First-principles data

ZrCu2Zn3P4 (space group P2/m); r²SCAN; E_form -0.47 eV atom⁻¹